DFT results

one-shot HSE06 on r²SCAN+rVV10 orbitals and geometries gives a freestanding Hf0.5Zr0.5O2 membrane with (101) faces and 8 cation layers, derived from the polar oIII polymorph (Pca2_1) (polar axis c, Hf and Zr in alternate planes, with 2 H2O taken up on each face per 37 Å² cell) (remark: not checked against measurements; it may have no barrier to the lower form; sensitive to the arrangement of H; only metastable; the k-mesh can miss a band edge) an ionization potential of the positively poled surface of 4.98 eV, an ionization potential (IP) of the negative polar face of 7.97 eV, an electron affinity of the positive polar surface of 0.65 eV, an electron affinity (negative polarization face) of 3.64 eV and a calculated band gap E_g (counting any surface states) of 4.33 eV.

r²SCAN+rVV10 gives a freestanding HfO2 membrane with (101) faces and 7 cation layers, derived from the polar oIII polymorph (Pca2_1) (polar axis c, bare) (remark: not checked against measurements; it may have no barrier to the lower form; only metastable; the k-mesh can miss a band edge) an ionization potential of the positively poled surface of 4.44 eV, an ionization potential (IP) of the negative polar face of 6.74 eV, an electron affinity of the positive polar surface of 1.89 eV, an electron affinity (negative polarization face) of 4.20 eV and a calculated band gap E_g (counting any surface states) of 2.54 eV.

r²SCAN+rVV10 predicts that a freestanding ZrO2 membrane with (100) faces and 6 cation layers, derived from the polar oIII polymorph (Pca2_1) (polar axis c, at -1.5% biaxial strain, bare) (remark: the same calculation in HSE06 missed its lab check; the k-mesh can miss a band edge) has an IE from the bulk valence band edge (two-face mean) of 7.89 eV.